Simulation summary

Q: What does r2SCAN give for Ag2SnSSe2 (space group Cmc21) (+1.12% [010]/[100] shear strain)?
A: The energy relative to the unstrained cell is 0.118 meV/atom and the shear stress is 0.127 GPa.

Task: estimate the r2SCAN result for In2Ga3As4Sb (space group I-4m2) (+1% uniaxial strain along [100]).
Answer: energy relative to the unstrained cell 0.730 meV/atom and uniaxial stress, positive in tension 0.928 GPa

Q: What does r2SCAN give for Sc2O3 (space group Pbca) (+2.4% equibiaxial strain in (100))?
A: The energy relative to the unstrained cell is 12.49 meV/atom and the mean in-plane stress, positive in tension is 7.029 GPa.

Task: estimate the PBEsol result for MoCo4Pt (space group F-43m) (+3% biaxial strain in the (001) plane, other dimensions held) (remark: doubtful).
Answer: energy relative to the unstrained cell 33.19 meV/atom and mean in-plane stress, positive in tension 13.59 GPa

Task: estimate the PET-OMat-S (machine-learned potential) result for Ba2Mg4GaSn3 (space group P-4m2) (under uniaxial strain of +1.5% in the [001] direction, other dimensions fixed).
Answer: energy relative to the unstrained cell 1.247 meV/atom and uniaxial stress, positive in tension 0.928 GPa

Task: estimate the r2SCAN result for SrSn2Se3 (space group Immm) (-2.4% axial strain in the [010] direction).
Answer: energy relative to the unstrained cell 7.095 meV/atom and uniaxial stress, positive in tension -3.388 GPa

Q: What does SevenNet-0 (machine-learned potential) give for Ni8Zn5HgGe2 (space group Cmmm) (+2.4% biaxial strain in the (001) plane, other dimensions held)?
A: The energy relative to the unstrained cell is 13.23 meV/atom and the mean in-plane stress, positive in tension is 6.513 GPa.

Q: What does PET-OMat-S (machine-learned potential) give for RuCo2CuAl4 (space group I4/mmm) (-0.75% equibiaxial strain in (001))?
A: The energy relative to the unstrained cell is 0.846 meV/atom and the mean in-plane stress, positive in tension is -1.462 GPa.

Q: What does PET-MAD-S 1.6+D3(BJ) (machine-learned potential) give for As2SO2 (space group C2) (+4.5% equibiaxial strain in (001), other strain components zero)?
A: The energy relative to the unstrained cell is 17.93 meV/atom and the mean in-plane stress, positive in tension is 2.989 GPa.

Q: What does SevenNet-l3i5 (machine-learned potential) give for UFe2Si2 (space group I4/mmm) (+0.75% equibiaxial strain in (001))?
A: The energy relative to the unstrained cell is 1.598 meV/atom and the mean in-plane stress, positive in tension is 2.340 GPa.

Q: What does HSE06 give for HfRhP (space group Pnma) (+3% equibiaxial strain in (001), other strain components zero)?
A: The energy relative to the unstrained cell is 38.72 meV/atom and the mean in-plane stress, positive in tension is 12.88 GPa.

Task: estimate the PET-MAD-S 1.6 (machine-learned potential) result for HfTi7O16 (space group P1) (+1% uniaxial strain along [001]).
Answer: energy relative to the unstrained cell 0.516 meV/atom and uniaxial stress, positive in tension 1.580 GPa

Q: What does PET-OMat-S (machine-learned potential) give for ordered In0.5Al0.5P0.5As0.5 (space group Pmm2) (-1.5% axial strain in the [001] direction)?
A: The energy relative to the unstrained cell is 1.064 meV/atom and the uniaxial stress, positive in tension is -0.888 GPa.

Task: estimate the PET-OMAD-S (machine-learned potential) result for CaIrO3-type MgGeO3 (-1% equibiaxial strain in (100)).
Answer: energy relative to the unstrained cell 2.547 meV/atom and mean in-plane stress, positive in tension -4.640 GPa

Q: What does PET-MAD-S 1.6 (machine-learned potential) give for Nb9AsO25 (space group P4/n) (+1.5% uniaxial strain along [110])?
A: The energy relative to the unstrained cell is 1.788 meV/atom and the uniaxial stress, positive in tension is 2.842 GPa.

Q: What does PBEsol give for layered perovskite Sr2Nb2O7 (space group Cmc21) (-1.5% equibiaxial strain in (001))?
A: The energy relative to the unstrained cell is 4.099 meV/atom and the mean in-plane stress, positive in tension is -2.868 GPa.

Q: What does r2SCAN give for Cs2RbTl3I6 (space group C2/m) (-3.6% equibiaxial strain in (001), other strain components zero)?
A: The energy relative to the unstrained cell is 12.11 meV/atom and the mean in-plane stress, positive in tension is -1.145 GPa.

Task: estimate the r2SCAN result for a two-dimensional crystal of SnS2 (biaxial in-plane strain ε = +1%).
Answer: energy relative to the unstrained cell 2.220 meV/atom and mean in-plane stress, positive in tension 0.948 N/m

Task: estimate the r2SCAN+rVV10 result for PbAs (space group C2/m) (-4.5% uniaxial strain along [001]) (remark: doubtful).
Answer: energy relative to the unstrained cell 12.72 meV/atom

Q: What does r2SCAN+rVV10 give for Pb2ZnO2Cl2 (space group C2/m) (+3% equibiaxial strain in (001))?
A: The energy relative to the unstrained cell is 11.24 meV/atom and the mean in-plane stress, positive in tension is 3.006 GPa.

Task: estimate the PBEsol result for Cu2ZnO4 (space group I41/a) (-2.4% biaxial strain in the (001) plane).
Answer: energy relative to the unstrained cell 10.34 meV/atom and mean in-plane stress, positive in tension -7.122 GPa

Task: estimate the PBEsol result for MoGe2 (space group P6222) (-1.5% equibiaxial strain in (0001)).
Answer: energy relative to the unstrained cell 7.084 meV/atom and mean in-plane stress, positive in tension -5.232 GPa

Task: estimate the PET-OMAD-S+D3(BJ) (machine-learned potential) result for Ga2Al4P5As (space group Cm) (+3% equibiaxial strain in (001)).
Answer: energy relative to the unstrained cell 15.10 meV/atom and mean in-plane stress, positive in tension 3.933 GPa

Task: estimate the PBEsol result for NbW3Mo (space group Fmm2) (+3% uniaxial strain along [010]) (remark: doubtful).
Answer: energy relative to the unstrained cell 13.50 meV/atom